compound & symmetry & method & result \\
\hline
Ag2AuGa2 & C2/c & r2SCAN meta-GGA & Bader volume averaged over Ag sites 18.1 Å3; Bader volume averaged over Au sites 22.1 Å3; Bader volume averaged over Ga sites 14.9 Å3 \\
CsGeAsTe$_3$ & P2$_1$/m & r²SCAN+rVV10 & Bader volume averaged over Cs sites 38.8 Å3; Bader volume averaged over Ge sites 21.7 Å3; Bader volume averaged over As sites 19.6 Å3; Bader volume averaged over Te sites 41.7 Å3 \\
Li$_2$PtI$_6$ & R$\bar{3}$ & r²SCAN+rVV10 & Bader volume averaged over Li sites 4.0 Å3; Bader volume averaged over Pt sites 18.6 Å3; Bader volume averaged over I sites 43.1 Å3 \\
Pd$_5$InTe & P4/mmm & r2SCAN meta-GGA & Bader volume averaged over Pd sites 17.4 Å3; Bader volume averaged over In sites 14.9 Å3; Bader volume averaged over Te sites 20.8 Å3 \\
Ti$_8$PtAg$_3$ & P4/mmm & r2SCAN meta-GGA & Bader volume averaged over Ti sites 13.5 Å3; Bader volume averaged over Pt sites 22.3 Å3; Bader volume averaged over Ag sites 22.2 Å3 \\
SrAg2TiF8 & P2/m & r2SCAN meta-GGA & Bader volume averaged over Ag sites 20.4 Å3; Bader volume averaged over Sr sites 17.5 Å3; Bader volume averaged over Ti sites 6.5 Å3; Bader volume averaged over F sites 14.0 Å3 \\
RuIr$_5$Ga$_6$ & Immm & r2SCAN meta-GGA & Bader volume averaged over Ru sites 15.8 Å3; Bader volume averaged over Ir sites 18.0 Å3; Bader volume averaged over Ga sites 9.8 Å3 \\
Ca$_2$Au$_{15}$Bi$_2$ & R$\bar{3}$m & r2SCAN meta-GGA & Bader volume averaged over Ca sites 14.4 Å3; Bader volume averaged over Au sites 20.9 Å3; Bader volume averaged over Bi sites 25.7 Å3 \\